Computed values

| Compound | Space group | System | Theory | Remark | Result |
|---|---|---|---|---|---|
| rutile GeO2 | P42/mnm | Sn on Ge's site next to a vacancy of Ge, in the lowest form on its migration path | HSE06 | a rival form or path lies close; not checked against measurements | lowest principal value of the elastic dipole tensor for q = -4, E_F = E_VBM (positive = expansive) 21.7 eV; intermediate principal component of the defect elastic dipole in charge state -4, Fermi energy at the valence-band maximum, positive for a defect that expands the host 27.2 eV; P_1 in the -4 charge state for E_F = E_v (elastic dipole principal values ordered P_1 ≥ P_2 ≥ P_3, positive for dilatation of the crystal) 33.6 eV |
| cubic ZnTe | - | Cu replacing Zn, ground-state configuration in each charge state | DD-r²SCAN | not checked against measurements | lowest principal elastic dipole moment at charge 0 (positive sign: defect expands the lattice) -4.3 eV; intermediate eigenvalue of the elastic dipole tensor in charge state 0 (positive for lattice expansion) -1.0 eV; P_1 in the 0 charge state (elastic dipole principal values ordered P_1 ≥ P_2 ≥ P_3, positive for dilatation of the crystal) -1.0 eV |
| monoclinic HfO2 | P21/c | Al on Hf's site next to interstitial Cu, in its lowest form at each charge | HSE06 | not checked against measurements | lowest principal elastic dipole moment at charge 0 (positive sign: defect expands the lattice) -6.5 eV; intermediate eigenvalue of the elastic dipole tensor in charge state 0 (positive for lattice expansion) 1.8 eV; P_1 in the 0 charge state (elastic dipole principal values ordered P_1 ≥ P_2 ≥ P_3, positive for dilatation of the crystal) 6.2 eV |
| wurtzite AlN | P63mc | Ge on Al's site next to Mg on Al's site, in its lowest form at each charge | DD-r²SCAN | not checked against measurements | lowest principal elastic dipole moment at charge 0 (positive sign: defect expands the lattice) 6.1 eV; intermediate eigenvalue of the elastic dipole tensor in charge state 0 (positive for lattice expansion) 6.7 eV; P_1 in the 0 charge state (elastic dipole principal values ordered P_1 ≥ P_2 ≥ P_3, positive for dilatation of the crystal) 7.4 eV |
| 4H-SiC | P6_3mc | B replacing C neighboring Be replacing Si, ground-state configuration in each charge state | DD-r²SCAN | not checked against measurements | lowest principal value of the elastic dipole tensor for q = -1, E_F = E_VBM (positive = expansive) -0.2 eV; intermediate principal component of the defect elastic dipole in charge state -1, Fermi energy at the valence-band maximum, positive for a defect that expands the host 7.5 eV; P_1 in the -1 charge state for E_F = E_v (elastic dipole principal values ordered P_1 ≥ P_2 ≥ P_3, positive for dilatation of the crystal) 11.9 eV |
| monoclinic ZrO2 | - | Ga replacing Zr neighboring N replacing O, ground-state configuration in each charge state | DD-r²SCAN | not checked against measurements | lowest principal value of the elastic dipole tensor for q = +4, E_F = E_VBM (positive = expansive) -2.2 eV; intermediate principal component of the defect elastic dipole in charge state +4, Fermi energy at the valence-band maximum, positive for a defect that expands the host 14.7 eV; P_1 in the +4 charge state for E_F = E_v (elastic dipole principal values ordered P_1 ≥ P_2 ≥ P_3, positive for dilatation of the crystal) 17.3 eV |
| theta-Al2O3 | - | Ga replacing Al neighboring a missing O atom, ground-state configuration in each charge state | HSE06 | the supercell may bias an open shell's anisotropy; not checked against measurements | lowest principal value of the elastic dipole tensor for q = -1, E_F = E_VBM (positive = expansive) -3.1 eV; intermediate principal component of the defect elastic dipole in charge state -1, Fermi energy at the valence-band maximum, positive for a defect that expands the host 5.6 eV; P_1 in the -1 charge state for E_F = E_v (elastic dipole principal values ordered P_1 ≥ P_2 ≥ P_3, positive for dilatation of the crystal) 8.2 eV |
| beta-Ga2O3 | - | C replacing O neighboring Ca replacing Ga, ground-state configuration in each charge state | HSE06 | the supercell may bias an open shell's anisotropy; not checked against measurements | lowest principal elastic dipole moment at charge 0 (positive sign: defect expands the lattice) 9.0 eV; intermediate eigenvalue of the elastic dipole tensor in charge state 0 (positive for lattice expansion) 20.1 eV; P_1 in the 0 charge state (elastic dipole principal values ordered P_1 ≥ P_2 ≥ P_3, positive for dilatation of the crystal) 20.9 eV |
| zinc-blende InP | F-43m | interstitial Sn, in the lowest form on its migration path | PBEsol | a rival form or path lies close; the same calculation in r2SCAN missed its lab check | lowest principal elastic dipole moment at charge 0 (positive sign: defect expands the lattice) 6.4 eV; intermediate eigenvalue of the elastic dipole tensor in charge state 0 (positive for lattice expansion) 14.2 eV; P_1 in the 0 charge state (elastic dipole principal values ordered P_1 ≥ P_2 ≥ P_3, positive for dilatation of the crystal) 21.3 eV |
| rhombohedral AlLaO3 | R-3c | Ca replacing La neighboring Ca replacing La, ground-state configuration in each charge state | HSEsol | rough, as the host's stress is far from linear; the supercell may bias an open shell's anisotropy; not checked against measurements | lowest principal value of the elastic dipole tensor for q = -1, E_F = E_VBM (positive = expansive) -11.6 eV; intermediate principal component of the defect elastic dipole in charge state -1, Fermi energy at the valence-band maximum, positive for a defect that expands the host -2.9 eV; P_1 in the -1 charge state for E_F = E_v (elastic dipole principal values ordered P_1 ≥ P_2 ≥ P_3, positive for dilatation of the crystal) 0.3 eV |
| B1 MgO | - | Ga replacing Mg neighboring a missing O atom, ground-state configuration in each charge state | HSE06 | not checked against measurements | lowest principal value of the elastic dipole tensor for q = -1, E_F = E_VBM (positive = expansive) 13.2 eV; intermediate principal component of the defect elastic dipole in charge state -1, Fermi energy at the valence-band maximum, positive for a defect that expands the host 16.2 eV; P_1 in the -1 charge state for E_F = E_v (elastic dipole principal values ordered P_1 ≥ P_2 ≥ P_3, positive for dilatation of the crystal) 16.2 eV |
| HfSiO4 | I41/amd | Fe on Hf's site, in its lowest form at each charge | DD-r²SCAN | the supercell may bias an open shell's anisotropy; not checked against measurements | lowest principal value of the elastic dipole tensor for q = -2, E_F = E_VBM (positive = expansive) 5.4 eV; intermediate principal component of the defect elastic dipole in charge state -2, Fermi energy at the valence-band maximum, positive for a defect that expands the host 5.4 eV; P_1 in the -2 charge state for E_F = E_v (elastic dipole principal values ordered P_1 ≥ P_2 ≥ P_3, positive for dilatation of the crystal) 10.2 eV |
| C | Fd-3m | Be on C's site next to a vacancy of C, in its lowest form at each charge | DD-r²SCAN | - | lowest principal elastic dipole moment at charge 0 (positive sign: defect expands the lattice) -15.0 eV; intermediate eigenvalue of the elastic dipole tensor in charge state 0 (positive for lattice expansion) 9.6 eV; P_1 in the 0 charge state (elastic dipole principal values ordered P_1 ≥ P_2 ≥ P_3, positive for dilatation of the crystal) 9.6 eV |
| cuprite (Cu2O) | - | Cl replacing O neighboring N replacing O, ground-state configuration in each charge state | HSEsol | not checked against measurements | lowest principal elastic dipole moment at charge 0 (positive sign: defect expands the lattice) 9.1 eV; intermediate eigenvalue of the elastic dipole tensor in charge state 0 (positive for lattice expansion) 10.3 eV; P_1 in the 0 charge state (elastic dipole principal values ordered P_1 ≥ P_2 ≥ P_3, positive for dilatation of the crystal) 11.3 eV |
| zincblende GaSb | F-43m | gallium–antimony divacancy, ground-state configuration in each charge state | HSE06 | not checked against measurements | lowest principal elastic dipole moment at charge 0 (positive sign: defect expands the lattice) -2.2 eV; intermediate eigenvalue of the elastic dipole tensor in charge state 0 (positive for lattice expansion) 1.4 eV; P_1 in the 0 charge state (elastic dipole principal values ordered P_1 ≥ P_2 ≥ P_3, positive for dilatation of the crystal) 1.4 eV |
| Si-I | - | substitutional Se impurity neighboring a substitutional Se impurity, ground-state configuration in each charge state | HSE06 | - | lowest principal value of the elastic dipole tensor for q = +2, E_F = E_VBM (positive = expansive) 1.6 eV; intermediate principal component of the defect elastic dipole in charge state +2, Fermi energy at the valence-band maximum, positive for a defect that expands the host 1.6 eV; P_1 in the +2 charge state for E_F = E_v (elastic dipole principal values ordered P_1 ≥ P_2 ≥ P_3, positive for dilatation of the crystal) 18.4 eV |
| CaF2 | Fm-3m | interstitial Be atom, in the energetically most favorable arrangement on its migration route | r²SCAN | a rival form or path lies close; not checked against measurements | lowest principal value of the elastic dipole tensor for q = +2, E_F = E_VBM (positive = expansive) 9.9 eV; intermediate principal component of the defect elastic dipole in charge state +2, Fermi energy at the valence-band maximum, positive for a defect that expands the host 13.8 eV; P_1 in the +2 charge state for E_F = E_v (elastic dipole principal values ordered P_1 ≥ P_2 ≥ P_3, positive for dilatation of the crystal) 13.8 eV |
| Si2N2O | Cmc2_1 | Al replacing Si neighboring B replacing Si, ground-state configuration in each charge state | DD-r²SCAN | the supercell may bias an open shell's anisotropy; not checked against measurements | lowest principal value of the elastic dipole tensor for q = +1, E_F = E_VBM (positive = expansive) -8.9 eV; intermediate principal component of the defect elastic dipole in charge state +1, Fermi energy at the valence-band maximum, positive for a defect that expands the host -4.7 eV; P_1 in the +1 charge state for E_F = E_v (elastic dipole principal values ordered P_1 ≥ P_2 ≥ P_3, positive for dilatation of the crystal) 0.7 eV |
| bixbyite In2O3 | Ia-3 | Zn on In's site next to Zr on In's site, in its lowest form at each charge | HSE06 | the pair may not be bound; the supercell may bias an open shell's anisotropy; not checked against measurements | lowest principal value of the elastic dipole tensor for q = +2, E_F = E_VBM (positive = expansive) -3.4 eV; intermediate principal component of the defect elastic dipole in charge state +2, Fermi energy at the valence-band maximum, positive for a defect that expands the host -1.7 eV; P_1 in the +2 charge state for E_F = E_v (elastic dipole principal values ordered P_1 ≥ P_2 ≥ P_3, positive for dilatation of the crystal) 2.1 eV |
| α-Ta | - | Zn-vacancy complex, in the energetically most favorable arrangement on its migration route | PBEsol | a rival form or path lies close; this method missed its lab check | lowest principal elastic dipole moment (positive sign: defect expands the lattice) -15.5 eV; median of the three elastic dipole tensor eigenvalues (positive when the crystal tends to expand) -15.5 eV; P_1 (elastic dipole principal values ordered P_1 ≥ P_2 ≥ P_3, positive for dilatation of the crystal) -14.1 eV |
| wurtzite GaN | P6_3mc | Cd replacing Ga neighboring Fe replacing Ga, ground-state configuration in each charge state | HSE06 | the spin is unsure; not checked against measurements | lowest principal value of the elastic dipole tensor for q = +1, E_F = E_VBM (positive = expansive) 7.7 eV; intermediate principal component of the defect elastic dipole in charge state +1, Fermi energy at the valence-band maximum, positive for a defect that expands the host 10.2 eV; P_1 in the +1 charge state for E_F = E_v (elastic dipole principal values ordered P_1 ≥ P_2 ≥ P_3, positive for dilatation of the crystal) 13.9 eV |
| ordered Hf0.5Zr0.5O2 | Pc | Y replacing Zr neighboring a missing O atom, chemically ordered alloy, most stable configuration at every charge state | HSE06 | the supercell may bias an open shell's anisotropy; not checked against measurements | lowest principal elastic dipole moment at charge 0 (positive sign: defect expands the lattice) 3.4 eV; intermediate eigenvalue of the elastic dipole tensor in charge state 0 (positive for lattice expansion) 4.5 eV; P_1 in the 0 charge state (elastic dipole principal values ordered P_1 ≥ P_2 ≥ P_3, positive for dilatation of the crystal) 7.4 eV |
| zincblende ZnS | - | Ag replacing Zn neighboring Na replacing Zn, ground-state configuration in each charge state | DD-r²SCAN | the pair may not be bound; not checked against measurements | lowest principal value of the elastic dipole tensor for q = -2, E_F = E_VBM (positive = expansive) 8.4 eV; intermediate principal component of the defect elastic dipole in charge state -2, Fermi energy at the valence-band maximum, positive for a defect that expands the host 10.4 eV; P_1 in the -2 charge state for E_F = E_v (elastic dipole principal values ordered P_1 ≥ P_2 ≥ P_3, positive for dilatation of the crystal) 10.5 eV |
| zincite (ZnO) | - | Cu replacing Zn neighboring Sn replacing Zn, ground-state configuration in each charge state | DD-r²SCAN | not checked against measurements | lowest principal value of the elastic dipole tensor for q = +2, E_F = E_VBM (positive = expansive) 9.2 eV; intermediate principal component of the defect elastic dipole in charge state +2, Fermi energy at the valence-band maximum, positive for a defect that expands the host 12.1 eV; P_1 in the +2 charge state for E_F = E_v (elastic dipole principal values ordered P_1 ≥ P_2 ≥ P_3, positive for dilatation of the crystal) 13.2 eV |